We ran r2SCAN on Ag6SeO6 (R-3, rhombohedral) and found that its cell volume per atom is 13.7 Å³/atom.